Task: estimate the PBEsol result for cubic Laves phase NaPt2 (remark: doubtful).
Answer: density of states within about 0.2 eV of the Fermi energy 0.421 states/eV per atom

Task: estimate the PBEsol result for the strontium zirconium palladium arsenide SrZrPd2As2 [#160].
Answer: density of states within about 0.2 eV of the Fermi energy 0.119 states/eV per atom

Task: estimate the PBEsol result for ordered PdRuGe0.5Si0.5 [#187].
Answer: density of states within about 0.2 eV of the Fermi energy 0.721 states/eV per atom

Q: What does r2SCAN+rVV10 give for ScNbCS [#160] (-2.4% uniaxial strain along [0001])?
A: The density of states within about 0.2 eV of the Fermi energy is 0.272 states/eV per atom and the mean Fermi speed is 3.498 10⁵ m/s.

Q: What does RPBE give for FeNiSi2O6 [#148]?
A: The density of states within about 0.2 eV of the Fermi energy is 0.479 states/eV per atom, the spin polarization ratio near the Fermi energy is -100 % and the highest spin magnetic moment among all atomic sites is 3.769 μ_B.

Q: What does PBE give for the Cu-Pt-Ni compound Cu2PtNi [#65] (remark: doubtful)?
A: The density of states within about 0.2 eV of the Fermi energy is 1.126 states/eV per atom and the spin polarization ratio near the Fermi energy is -33.00 %.

Task: estimate the TPSS result for the Mn-Co-Pt-Ni compound MnCoPtNi [#25] (+1% biaxial strain in the (100) plane).
Answer: density of states within about 0.2 eV of the Fermi energy 0.821 states/eV per atom, mean Fermi speed 2.989 10⁵ m/s, spin polarization ratio near the Fermi energy -29.71 % and highest spin magnetic moment among all atomic sites 3.334 μ_B

Q: What does r²SCAN give for a two-dimensional crystal of nickel(II) oxide (+0.75% biaxial strain in its plane)?
A: The density of states within about 0.2 eV of the Fermi energy is 0.474 states/eV per atom, the spin polarization ratio near the Fermi energy is -45.55 %, the highest spin magnetic moment among all atomic sites is 1.196 μ_B and the average in-plane stress σ_2D (+ tensile, − compressive) is 1.595 N/m.